Computed values

PdPtNi6 (No. 187), no spin | RPA@PBEsol (remark: doubtful: it includes the strain energy of another functional's geometry) | total energy minus that of the run with ferromagnetic starting moments: 133.5 meV per Ni atom
Na4HClBr2 (No. 10) | PBEsol | effective mass of electrons: 0.57 m₀
TiV2CrN4 (No. 65) | PET-OMat-S (machine-learned potential) | volume per atom: 8.9 Å3/atom
Zr3Pt2NiGe3 (No. 156) | r2SCAN+SOC | effective mass of electrons: 1.18 m₀